monoclinic hafnium oxide, tin–tin defect pair (Sn_Hf–Sn_Hf), charge +1, spin 1/2, about C1 symmetry, nucleus: Hf with 7 O at 2.03 to 2.21 Å, 2.18 Å from the atom with the most spin by DFT-HSE06 -> net spin on the atom (in its Voronoi cell) -0.012 electrons, net p spin on the atom (in its PAW sphere) -0.001 electrons, net d spin on the atom (in its PAW sphere) -0.012 electrons
4H-silicon carbide in P63mc, arsenic–fluorine defect pair (As_Si–F_C), 4H polytype, charge +1, spin 1/2, on the hexagonal site of Si and the quasi-cubic site of C, about C1 symmetry, nucleus: Si with 3 C at 1.86 to 1.88 Å, with the most spin by DFT-HSE06 -> net spin on the atom (in its Voronoi cell) 0.437 electrons, net s spin on the atom (in its PAW sphere) 0.047 electrons, net p spin on the atom (in its PAW sphere) 0.183 electrons